We ran PBEsol+D3 on the neutral Va_Ge defect (site 2 of 3) in Ge3Si3N8 in #6 (periodic cell with 28 atoms) and found that its net spin moment of the cell is 4 μB and its largest spin moment on one atom is 0.906 μB.
When S substituting for P in a sheet of BP (1 in 16) is calculated with HSEsol (remark: doubtful), the net spin moment of the cell is 1 μB.
We ran optB88-vdW on the N_O defect (site 1 of 2) in Ti3NiO6 in #146 (16.7% N-doped) and found that its net spin moment of the cell is 1 μB and its largest spin moment on one atom is 0.955 μB.
When the neutral Va_As defect (site 2 of 3) in Al3PAs2 in #21 (periodic cell with 24 atoms) is calculated with LDA (remark: doubtful), the net spin moment of the cell is 0.013 μB and the largest spin moment on one atom is 0.001 μB.
When the Li_Zn defect in Mg3ZnO4 in #221 (site fraction 1/8) is calculated with PBE+U (remark: doubtful), the net spin moment of the cell is 0.259 μB and the largest spin moment on one atom is 0.021 μB.
When the neutral Va_S defect in anhydrite (CaSO4) in #63 (periodic cell with 36 atoms) is calculated with PBE+D3, the net spin moment of the cell is 6 μB and the largest spin moment on one atom is 1.339 μB.
When the Fe_Mo defect in WMoTe4 in #187 (site fraction 1/4) is calculated with rev-vdW-DF2, the net spin moment of the cell is 2.002 μB and the largest spin moment on one atom is 2.003 μB.
We ran vdW-DF-cx on the neutral Va_Mo defect in 2H-MoS2 in #194 (periodic cell with 24 atoms) (remark: doubtful: the moment doesn't fit the electron count, so bands are partly filled on this k-mesh) and found that its net spin moment of the cell is 1.872 μB and its largest spin moment on one atom is 0.257 μB.
When In substituting for Ca in MgCaO2 in R-3m (1 in 7) is calculated with GGA-PBEsol (remark: doubtful), the net spin moment of the cell is 0.266 μB and the largest spin moment on one atom is 0.085 μB.
When the neutral Va_P defect (next to 1 Al, 1 Ga and 2 In) in In2AlGaP3As in #38 (periodic cell with 32 atoms) is calculated with HSE06 (remark: doubtful), the net spin moment of the cell is 0.000 μB and the largest spin moment on one atom is 0.000 μB.
When the neutral Va_Nb defect (4-fold site) in YScNb2O8 in #3 (periodic cell with 24 atoms) is calculated with SCAN, the net spin moment of the cell is 5 μB and the largest spin moment on one atom is 0.918 μB.
When the Hg_Na defect in rock-salt NaF (site fraction 1/16) is calculated with vdW-DF2 (remark: doubtful: a missing or small moment may come from starting with too little spin, or none), the net spin moment of the cell is 0.000 μB and the largest spin moment on one atom is 0.000 μB.
We ran GGA-PBE on the neutral Va_Lu defect in zircon LuVO4 (periodic cell with 36 atoms) and found that its net spin moment of the cell is 3 μB and its largest spin moment on one atom is 0.263 μB.
We ran r²SCAN on the neutral B_P defect in B2NP in #160 (periodic cell with 52 atoms) (remark: doubtful) and found that its net spin moment of the cell is 0.221 μB and its largest spin moment on one atom is 0.037 μB.
When the neutral Va_Zr defect (4-fold site) in Zr3GeO8 in #121 (periodic cell with 24 atoms) is calculated with GGA-PBEsol, the net spin moment of the cell is 4 μB and the largest spin moment on one atom is 0.547 μB.
When the Sb_Te defect (site 2 of 2) in Mo2SSe2Te in #156 (site fraction 1/6) is calculated with LDA (remark: doubtful), the net spin moment of the cell is 0.000 μB and the largest spin moment on one atom is 0.000 μB.